compound & case & theory & remark & result \\
\hline
on-surface decomposition of Ti(N(CH3)2)3* to Ti(N(CH3)2)2* and N(CH3)2* on Si/Ti-terminated Ti5Si3(0001) & - & RPBE//rev-vdW-DF2 & the program warned about an electronic state & activation barrier from the adsorbed reactant 0.27 eV \\
ScBr3_ad → ScBr2_ad + Br_ad on the (010) facet of ScSi terminated by both Sc and Si (axis lengths c < a < b) & - & rev-vdW-DF2 & this method missed its lab check & activation barrier from the adsorbed reactant 0.70 eV; energy of the transition state relative to the gas-phase reactant -3.35 eV \\
reaction Ir(MeCp)(cod)* → Ir(cyclo[C(CH2)CHCHCHCH])(cod)* + H* on Ir(111) precovered with 7.4 O per nm² & 1.61 nm² cell, cod: 1,5-cyclooctadiene & optB88-vdW//rev-vdW-DF2 & the same calculation in rev-vdW-DF2 missed its lab check on clean surfaces' barriers; includes a transfer of charge that depends on the cell, and is probably overstated & activation barrier from the adsorbed reactant 1.25 eV \\
elementary step HCOOH* → HCOO* + H* on CO-covered Mo(321) with 9.0 preadsorbed CO per nm² & surface cell area 1.11 nm² & optB88-vdW//rev-vdW-DF2 & the same calculation in rev-vdW-DF2 missed its lab check on clean surfaces' barriers; the surface itself rearranges; the layer has a lower arrangement that the search missed; the search may have missed a lower arrangement of the layer & activation barrier from the adsorbed reactant 0.85 eV \\
elementary step CH3C(C)CH2* → CH3C(C)CH* + H* at the Al/Ru-terminated (110) surface of RuAl & - & r2SCAN+rVV10//rev-vdW-DF2 & the same calculation in rev-vdW-DF2 missed its lab check; the slab's lower magnetic state isn't used & activation barrier from the adsorbed reactant 0.54 eV \\
the reaction Co(iPr-dad)2* → Co(CH3CH(CH3)NCHCNCH(CH3)CH3)(iPr-dad)* + H* on Si-terminated CoSi2(111) precovered with 16.1 Si per nm² & 1.49 nm² cell, iPr-dad: 1,4-diisopropyl-1,4-diazabutadiene & r2SCAN+rVV10//rev-vdW-DF2 & the same calculation in rev-vdW-DF2 missed its lab check on clean surfaces' barriers; the barrier may be too high, as the path starts above the reactants' lowest state & activation barrier from the adsorbed reactant 1.29 eV; energy of the transition state relative to the gas-phase reactant -0.37 eV \\
the reaction WO2Cl2* → WO2Cl* + Cl* on Si-terminated tetragonal WSi2(112) precovered with 18.5 W per nm² & 1.24 nm² cell & RPBE//rev-vdW-DF2 & the surface itself rearranges; an adsorbed state may be short-lived; it may split as it lands; the layer is metastable & activation barrier from the adsorbed reactant 0.20 eV \\
reaction AlHCl2* → AlCl2* + H* on Al-terminated D023-ZrAl3(110) & - & r2SCAN+rVV10//rev-vdW-DF2 & the same calculation in rev-vdW-DF2 missed its lab check & activation barrier from the adsorbed reactant 0.37 eV; energy of the transition state relative to the gas-phase reactant -1.97 eV \\
reaction Cu(iPr-amd)* → Cu(CH3CH(CH2)NC(CH3)NCH(CH3)CH3)* + H* on Al-terminated θ-CuAl2(001) precovered with 0.5 iPr-amd per nm² & 1.83 nm² cell, iPr-amd: N,N'-diisopropylacetamidinate & r2SCAN+rVV10//rev-vdW-DF2 & the same calculation in rev-vdW-DF2 missed its lab check on clean surfaces' barriers; the surface itself rearranges & activation barrier from the adsorbed reactant 1.48 eV; energy of the transition state relative to the gas-phase reactant -3.12 eV; energy of the transition state less that on the clean surface, both relative to the gas 0.09 eV \\
reaction Si2Cl6* → 2 SiCl3* on Si-terminated tetragonal MoSi2(112) precovered with 2.4 (CH3)3CN per nm² & surface cell area 1.65 nm² & RPBE//rev-vdW-DF2 & only an estimate, as no saddle converged; the reactant is unbound in this method, so this means little & activation barrier from the adsorbed reactant 2.33 eV \\
reaction Al(N(CH3)2)(dmap)* → Al(dmap)* + N(CH3)2* on Al-terminated Ni2Al3(10-11) & dmap: 1-dimethylamino-2-propoxide & r2SCAN+rVV10//rev-vdW-DF2 & the same calculation in rev-vdW-DF2 missed its lab check & activation barrier from the adsorbed reactant 1.22 eV \\
reaction Rh(C2H4)2(acac)* → Rh(C2H4)2* + acac* on Rh(111) precovered with 11.4 Al per nm² & 1.57 nm² cell, acac: acetylacetonate & optB88-vdW//rev-vdW-DF2 & the same calculation in rev-vdW-DF2 missed its lab check on clean surfaces' barriers; the surface itself rearranges; it may split as it lands; the layer has a lower arrangement that the search missed; the search may have missed a lower arrangement of the layer & activation barrier from the adsorbed reactant 0.41 eV \\
the reaction MoOI3* → MoI3* + O* on Si-terminated Mo5Si3(110) & - & RPBE//rev-vdW-DF2 & - & activation barrier from the adsorbed reactant 0.21 eV \\
step SiCl2OCH(CH3)2* → CH3CH(CH3)O* + SiCl2* on the (131) surface of C54-TiSi2 (a < b < c) with Si/Ti termination & - & r2SCAN+rVV10//rev-vdW-DF2 & the same calculation in rev-vdW-DF2 missed its lab check; the saddle has no imaginary mode on a rigid slab; the barrier may be too low, as DFT didn't follow the whole path & activation barrier from the adsorbed reactant 0.67 eV \\
N2H4* → 2 NH2* reaction on the (10-15) facet of Ru carrying 1.8 EtCp ligands per nm² & surface cell area 1.69 nm² & r2SCAN+rVV10//rev-vdW-DF2 & the same calculation in rev-vdW-DF2 missed its lab check on clean surfaces' barriers & activation barrier from the adsorbed reactant 0.23 eV; reverse activation barrier from the separately adsorbed products 3.16 eV \\
the reaction Si2H6* → 2 SiH3* on Ni-terminated δ-Ni2Si(100) (axes b < a < c) precovered with 5.7 CO per nm² & 1.05 nm² cell & optB88-vdW//rev-vdW-DF2 & the same calculation in rev-vdW-DF2 missed its lab check on clean surfaces' barriers; an adsorbate has partly split; it may split as it lands; the layer rearranges into a higher form than its reference, and a lower one may exist & activation barrier from the adsorbed reactant 0.35 eV \\
formation of SiCl* and H* from SiHCl* on the Co/Si-terminated CoSi(100) slab at an initial coverage of 13.7 Si* per nm² & surface cell area 1.17 nm² & optB88-vdW//rev-vdW-DF2 & the same calculation in rev-vdW-DF2 missed its lab check on clean surfaces' barriers; the surface itself rearranges & activation barrier from the adsorbed reactant 0.54 eV; reverse activation barrier from the separately adsorbed products 1.07 eV; energy of the transition state less that on the clean surface, both relative to the gas 0.66 eV \\
the reaction SiH(CH3)3* → SiH(CH3)2* + CH3* on Pt(111) & - & optB88-vdW//rev-vdW-DF2 & the same calculation in rev-vdW-DF2 missed its lab check; it probably has a faster way to split & activation barrier from the adsorbed reactant 0.99 eV; energy of the transition state relative to the gas-phase reactant 0.36 eV \\
the reaction CH3NC(CH3)NC* → CH2NC(CH3)NC* + H* on Co(0001) & - & RPBE//rev-vdW-DF2 & - & activation barrier from the adsorbed reactant 0.99 eV \\
reaction Sc(N(CH3)2)3* → Sc(N(CH3)2)2* + N(CH3)2* on Al/Sc-terminated Al3Sc(111) precovered with 6.9 CH3 per nm² & surface cell area 2.03 nm² & optB88-vdW//rev-vdW-DF2 & the same calculation in rev-vdW-DF2 missed its lab check on clean surfaces' barriers; getting through the layer probably has a higher barrier & activation barrier from the adsorbed reactant 0.94 eV; energy of the transition state relative to the gas-phase reactant -0.55 eV \\
reaction SiH2I2* → SiHI2* + H* on Si-terminated PtSi(011) (axes b < a < c) precovered with 3.8 CH2CHCH2 per nm² & surface cell area 1.58 nm² & optB88-vdW//rev-vdW-DF2 & the same calculation in rev-vdW-DF2 missed its lab check on clean surfaces' barriers; the barrier may be too high, as the path starts above the reactants' lowest state; the layer rearranges into a higher form than its reference, and a lower one may exist & activation barrier from the adsorbed reactant 0.98 eV; reverse activation barrier from the separately adsorbed products 1.78 eV; energy of the transition state relative to the gas-phase reactant 0.29 eV \\
reaction Ni(acac)2* → Ni(CH3C(O)CC(CH3)O)(acac)* + H* on Al/Ni-terminated NiAl(110) precovered with 1.2 acac per nm² & 1.64 nm² cell, acac: acetylacetonate & optB88-vdW//rev-vdW-DF2 & the same calculation in rev-vdW-DF2 missed its lab check on clean surfaces' barriers; the barrier may be far too high, as the path may not begin at the reactant's lowest pose & activation barrier from the adsorbed reactant 2.06 eV \\
reaction (MeCp)* → cyclo[C(CH2)CHCHCHCH]* + H* on Hf/N-terminated HfN(100) & - & RPBE//rev-vdW-DF2 & - & activation barrier from the adsorbed reactant 1.29 eV \\
elementary step SiCl4* → SiCl3* + Cl* on the Cl-precovered (8.7 per nm²) Si-terminated NiSi2(111) surface & surface cell area 1.15 nm² & RPBE//rev-vdW-DF2 & the surface itself rearranges; the barrier may be too high, as the path starts above the reactants' lowest state; the layer rearranges into a higher form than its reference, and a lower one may exist; the barrier may be too low, as DFT didn't follow the whole path; the reactant is unbound in this method, so this means little & activation barrier from the adsorbed reactant 3.87 eV \\